Computed values

According to WC, the (001) surface of Zr2Ti2C3 (C2/m) (15.8 Å film) (remark: doubtful: it includes the strain energy of another functional's geometry) has a γ_surf of 2.3 J m⁻².

At the r²SCAN level, a pyrite-type PtO₂(001) slab (film thickness 4.9 Å) shows a γ_surf of 1.5 J m⁻².

At the r²SCAN level, Ga6PSb4As (C2) shows a volume per atom of 26 Å^3/atom.

According to r²SCAN, the (010) surface of K2VCl3F (Immm) (9.8 Å film) (remark: not the ground state) has a VBM depth below vacuum of 3.2 eV.

At the HSE06 level, a neutral vacant Sb site (Va_Sb) (5-fold site) in orthorhombic Sr₂Rh₄BiSb₃ (C222, no. 21) (relative to the pure elements, supercell of 30 atoms) (remark: doubtful: it includes the strain energy of another functional's geometry) shows an E_f of 3.1 eV.

At the HSE06 level, As-site Si (Si_As) (site 2 of 3) in monoclinic SrPt₄As₆ (C2/c, no. 15) (1 in every 24 substituted) shows a theoretical maximum gap around the Fermi energy of 0.296 eV and a theoretical electronic gap between occupied and empty levels of 0.000 eV.

According to r²SCAN, Al-site Pb (Pb_Al) (site 2 of 3) in orthorhombic La₂Au₃AgAl₄ (C222, no. 21) (1 in every 12 substituted) has an average DOS within approximately ±0.4 eV of the Fermi level of 0.481 states/eV per atom.

According to PET-OMat-S (machine-learned potential), neutral interstitial H (Hᵢ) in monoclinic RbK₃Cu₂As₂ (Pm, no. 6) (relative to the pure elements, supercell of 32 atoms) has an E_f of 0.6 eV.

At the PBEsol level, neutral As on the In site (As_In) (next to 6 As) in trigonal In₃As₂Sb (P3̄m1, no. 164) (relative to the pure elements, supercell of 24 atoms) (remark: doubtful) shows an E_f of 0.5 eV.

At the SevenNet-l3i5 (machine-learned potential) level, Te-site Se (Se_Te) in stannite-type Cu₂HgSiTe₄ (1 in every 16 substituted) shows an energy of substitution of -0.2 eV.

At the OFR2 level, B2 RuAl shows an average DOS within approximately ±0.4 eV of the Fermi level of 0.755 states/eV per atom.

At the LDA level, rhombohedral AuCrTe₂ (R3̄m, no. 166) shows an average DOS within approximately ±0.2 eV of the Fermi level of 0.182 states/eV per atom, a mean magnitude of the group velocity on the Fermi surface of 3.414 10⁵ m/s, a near-EF spin polarization of 76.89 % and a maximum local spin moment of 3.054 Bohr magnetons.